DFT results

1. α-cristobalite SiO2(101) surface with 4.9 single silanol groups per nm², band of the C-H stretch of CH3 bonded to N (the lower in wavenumber of 2 such; one mode per cell) at the reacting site after the step La-O-H* + Hf(NMe2)4 → La-O-Hf(NMe2)3* + HNMe2 (earlier: LaCp3 binds at O-H and loses Cp as CpH, then H2O replaces the grafted group's Cp with OH, releasing CpH (twice)), 1.6 nm² cell: rev-vdW-DF2 (remark: not checked against measurements; other bonds also changed, which the equation doesn't show; the product may have lower forms) IR intensity per cell with the field normal to the surface 1.8 km/mol